| formula | symmetry | functional | result |
|---|---|---|---|
| La₃Cu₄P₄F₂ | I4/mmm, No. 139 | r²SCAN | electron occupation of the 5d subshell per lanthanum atom 1.8; occupied La 5d band centre relative to E_F -3.90 eV; electron occupation of the 4f subshell per lanthanum atom 0.2; occupied La 4f band centre relative to E_F -2.61 eV; electron occupation of the 3d subshell per copper atom 9.7; occupied Cu 3d band centre relative to E_F -3.45 eV |
| LaHfCu | P4/nmm, No. 129 | r²SCAN | electron occupation of the 3d subshell per copper atom 9.6; occupied Cu 3d band centre relative to E_F -3.37 eV |
| NaLi₂IBr₂ | Cmc2₁, No. 36 | r2SCAN+rVV10 | electron occupation of the 5p subshell per iodine atom 5.7; VBM-referenced center of mass of the occupied I 5p partial DOS -0.57 eV; electron occupation of the 4p subshell per bromine atom 5.8; VBM-referenced center of mass of the occupied Br 4p partial DOS -1.34 eV |
| Mg3SeS2 | Immm | r²SCAN | electron occupation of the 4p subshell per selenium atom 5.4; VBM-referenced center of mass of the occupied Se 4p partial DOS -1.99 eV; electron occupation of the 3p subshell per sulfur atom 5.5; VBM-referenced center of mass of the occupied S 3p partial DOS -2.33 eV |
| In₂AlF₅ | C2/c, No. 15 | r2SCAN+rVV10 | electron occupation of the 5s subshell per indium atom 1.6; VBM-referenced center of mass of the occupied In 5s partial DOS -2.33 eV; electron occupation of the 5p subshell per indium atom 0.7; VBM-referenced center of mass of the occupied In 5p partial DOS -4.04 eV; electron occupation of the 3p subshell per aluminum atom 0.5; VBM-referenced center of mass of the occupied Al 3p partial DOS -6.79 eV |
| Li₂AgLaI₆ | R3, No. 146 | r2SCAN+rVV10 | electron occupation of the 4d subshell per silver atom 10; VBM-referenced center of mass of the occupied Ag 4d partial DOS -2.44 eV; electron occupation of the 5d subshell per lanthanum atom 1.7; electron occupation of the 4f subshell per lanthanum atom 0.2; VBM-referenced center of mass of the occupied La 4f partial DOS -1.07 eV; electron occupation of the 5p subshell per iodine atom 5.4 |
| Tl₂YInI₆ | R3, No. 146 | r2SCAN+rVV10 | electron occupation of the 5p subshell per indium atom 1.0; electron occupation of the 5p subshell per iodine atom 5.3; VBM-referenced center of mass of the occupied I 5p partial DOS -2.05 eV |
| LaRhF₇ | P2₁/c, No. 14 | r²SCAN | electron occupation of the 2p subshell per fluorine atom 5.5; VBM-referenced center of mass of the occupied F 2p partial DOS -3.44 eV |
| C16H12N8PdPtS4 | C2/m | r2SCAN+rVV10 | electron occupation of the 2p subshell per nitrogen atom 3.3; VBM-referenced center of mass of the occupied N 2p partial DOS -5.44 eV; electron occupation of the 1s subshell per hydrogen atom 0.6; VBM-referenced center of mass of the occupied H 1s partial DOS -7.41 eV; electron occupation of the 3p subshell per sulfur atom 4.2; VBM-referenced center of mass of the occupied S 3p partial DOS -3.28 eV |
| BiInTa₂O₈ | P-1, No. 2 | r²SCAN | electron occupation of the 5p subshell per indium atom 0.7; VBM-referenced center of mass of the occupied In 5p partial DOS -3.68 eV; electron occupation of the 5d subshell per tantalum atom 2.3; VBM-referenced center of mass of the occupied Ta 5d partial DOS -3.95 eV; electron occupation of the 2p subshell per oxygen atom 4.9; VBM-referenced center of mass of the occupied O 2p partial DOS -2.60 eV |
| CuAu₂Zn | P4/mmm, No. 123 | r²SCAN | electron occupation of the 3d subshell per copper atom 9.8; occupied Cu 3d band centre relative to E_F -2.56 eV; electron occupation of the 5d subshell per gold atom 9.8; occupied Au 5d band centre relative to E_F -4.98 eV; electron occupation of the 3d subshell per zinc atom 10; occupied Zn 3d band centre relative to E_F -7.86 eV |
| HgS₂O₇ | P2₁/c, No. 14 | r²SCAN | electron occupation of the 5d subshell per mercury atom 9.9; VBM-referenced center of mass of the occupied Hg 5d partial DOS -4.25 eV; electron occupation of the 3p subshell per sulfur atom 1.3; VBM-referenced center of mass of the occupied S 3p partial DOS -6.48 eV; electron occupation of the 2p subshell per oxygen atom 4.9; VBM-referenced center of mass of the occupied O 2p partial DOS -3.15 eV |
| Au₂Zn₈Sn | C2/m, No. 12 | r²SCAN | electron occupation of the 5d subshell per gold atom 9.8; occupied Au 5d band centre relative to E_F -5.18 eV; electron occupation of the 3d subshell per zinc atom 10; occupied Zn 3d band centre relative to E_F -7.67 eV; electron occupation of the 5s subshell per tin atom 1.9; occupied Sn 5s band centre relative to E_F -7.01 eV |
| Y₃ScAl₈ | P3m1, No. 156 | r²SCAN | electron occupation of the 4d subshell per yttrium atom 2.2; occupied Y 4d band centre relative to E_F -1.85 eV; electron occupation of the 3d subshell per scandium atom 1.8; occupied Sc 3d band centre relative to E_F -1.30 eV; electron occupation of the 3p subshell per aluminum atom 2.3; occupied Al 3p band centre relative to E_F -3.13 eV |
| MgZr2Pd3 | P4/mmm | r²SCAN | electron occupation of the 4d subshell per zirconium atom 2.9; occupied Zr 4d band centre relative to E_F -2.58 eV; electron occupation of the 4d subshell per palladium atom 9.3; occupied Pd 4d band centre relative to E_F -3.75 eV |
| BiScTaO6 | P42nm | r²SCAN | electron occupation of the 5d subshell per tantalum atom 2.3; occupied Ta 5d band centre relative to E_F -4.59 eV; electron occupation of the 2p subshell per oxygen atom 4.9; occupied O 2p band centre relative to E_F -3.30 eV |
| Ba2Pt2Cu | Immm | r²SCAN | electron occupation of the 5p subshell per barium atom 6.0; occupied Ba 5p band centre relative to E_F -13.93 eV; electron occupation of the 5d subshell per platinum atom 9.4; occupied Pt 5d band centre relative to E_F -2.96 eV; electron occupation of the 3d subshell per copper atom 9.8; occupied Cu 3d band centre relative to E_F -2.63 eV |
| Mn₂SnV₃(PO₄)₆ | P1, No. 1 | r2SCAN+U | electron occupation of the 3d subshell per manganese atom 5.1; VBM-referenced center of mass of the occupied Mn 3d partial DOS -3.34 eV; electron occupation of the 5s subshell per tin atom 0.6; VBM-referenced center of mass of the occupied Sn 5s partial DOS -10.26 eV; electron occupation of the 5p subshell per tin atom 0.9; VBM-referenced center of mass of the occupied Sn 5p partial DOS -7.71 eV |
| Co2FeAl | P4/mmm | r²SCAN | electron occupation of the 3d subshell per cobalt atom 7.9; occupied Co 3d band centre relative to E_F -2.10 eV; electron occupation of the 3d subshell per iron atom 6.6; occupied Fe 3d band centre relative to E_F -3.21 eV; electron occupation of the 3p subshell per aluminum atom 2.5; occupied Al 3p band centre relative to E_F -4.08 eV |
| Nb₂RuIr | P4/mmm, No. 123 | r²SCAN | electron occupation of the 4d subshell per niobium atom 4.1; occupied Nb 4d band centre relative to E_F -2.77 eV; electron occupation of the 4d subshell per ruthenium atom 7.3; occupied Ru 4d band centre relative to E_F -2.62 eV; electron occupation of the 5d subshell per iridium atom 7.9; occupied Ir 5d band centre relative to E_F -3.37 eV |
| ScAuSn | P63mc | r²SCAN | electron occupation of the 5p subshell per tin atom 3.3; occupied Sn 5p band centre relative to E_F -3.51 eV |
| Ba₄Rh₃NbO₁₂ | R-3m, No. 166 | r²SCAN | electron occupation of the 5p subshell per barium atom 5.9; occupied Ba 5p band centre relative to E_F -11.69 eV; electron occupation of the 4d subshell per rhodium atom 7.1; occupied Rh 4d band centre relative to E_F -3.65 eV; electron occupation of the 4d subshell per niobium atom 2.7; occupied Nb 4d band centre relative to E_F -4.78 eV |
| RbLa₂AgS₄ | Cmcm, No. 63 | r2SCAN+rVV10 | electron occupation of the 4p subshell per rubidium atom 6.0; VBM-referenced center of mass of the occupied Rb 4p partial DOS -10.08 eV; electron occupation of the 4d subshell per silver atom 9.8; VBM-referenced center of mass of the occupied Ag 4d partial DOS -3.42 eV; electron occupation of the 5d subshell per lanthanum atom 1.8; electron occupation of the 4f subshell per lanthanum atom 0.2 |
| AgIO₂F₂ | Cmcm, No. 63 | r2SCAN+rVV10 | electron occupation of the 4d subshell per silver atom 9.9; VBM-referenced center of mass of the occupied Ag 4d partial DOS -1.26 eV; electron occupation of the 5p subshell per iodine atom 2.1; VBM-referenced center of mass of the occupied I 5p partial DOS -6.34 eV; electron occupation of the 2p subshell per oxygen atom 4.8; VBM-referenced center of mass of the occupied O 2p partial DOS -3.58 eV |
| Tl₂UO₂S₂ | C2/m, No. 12 | r2SCAN+rVV10 | electron occupation of the 5f subshell per uranium atom 2.7; VBM-referenced center of mass of the occupied U 5f partial DOS -2.56 eV; electron occupation of the 2p subshell per oxygen atom 4.3; VBM-referenced center of mass of the occupied O 2p partial DOS -3.99 eV; electron occupation of the 3p subshell per sulfur atom 4.5; VBM-referenced center of mass of the occupied S 3p partial DOS -1.63 eV |
| ZnSb (zinc monoantimonide) | P-1, No. 2 | r2SCAN+rVV10 | electron occupation of the 3d subshell per zinc atom 10; occupied Zn 3d band centre relative to E_F -7.70 eV; electron occupation of the 5s subshell per antimony atom 1.8; occupied Sb 5s band centre relative to E_F -9.68 eV; electron occupation of the 5p subshell per antimony atom 4.0; occupied Sb 5p band centre relative to E_F -3.05 eV |
| Zr₂Ir₃Ge | R-3m, No. 166 | r²SCAN | electron occupation of the 4p subshell per germanium atom 2.9; occupied Ge 4p band centre relative to E_F -4.83 eV |
| LiFe₆Ge₄ | R-3m, No. 166 | r²SCAN | electron occupation of the 3d subshell per iron atom 6.8; occupied Fe 3d band centre relative to E_F -2.84 eV; electron occupation of the 4s subshell per germanium atom 1.5; occupied Ge 4s band centre relative to E_F -9.52 eV; electron occupation of the 4p subshell per germanium atom 3.2; occupied Ge 4p band centre relative to E_F -4.02 eV |
| YSc₂HfS₆ | R3, No. 146 | r²SCAN | electron occupation of the 4d subshell per yttrium atom 1.8; electron occupation of the 3d subshell per scandium atom 1.6; electron occupation of the 5d subshell per hafnium atom 2.6; electron occupation of the 3p subshell per sulfur atom 4.8; occupied S 3p band centre relative to E_F -4.34 eV |
| C10H9ClN4OS | P-1 | r2SCAN+rVV10 | electron occupation of the 2p subshell per nitrogen atom 3.3; VBM-referenced center of mass of the occupied N 2p partial DOS -5.74 eV; electron occupation of the 3p subshell per sulfur atom 4.4; VBM-referenced center of mass of the occupied S 3p partial DOS -1.16 eV; electron occupation of the 3p subshell per chlorine atom 5.1; VBM-referenced center of mass of the occupied Cl 3p partial DOS -3.17 eV |
| BaGa₂Sn₂ | I4/mmm, No. 139 | r²SCAN | electron occupation of the 5p subshell per barium atom 6.0; occupied Ba 5p band centre relative to E_F -14.31 eV; electron occupation of the 4s subshell per gallium atom 1.2; occupied Ga 4s band centre relative to E_F -6.76 eV; electron occupation of the 4p subshell per gallium atom 2.3; occupied Ga 4p band centre relative to E_F -3.56 eV |
| La4SnSiTe2 | P2/m | r2SCAN+rVV10 | electron occupation of the 5p subshell per tin atom 3.0; occupied Sn 5p band centre relative to E_F -0.79 eV; electron occupation of the 3p subshell per silicon atom 3.1; occupied Si 3p band centre relative to E_F -0.83 eV; electron occupation of the 5s subshell per tellurium atom 1.6; occupied Te 5s band centre relative to E_F -11.30 eV |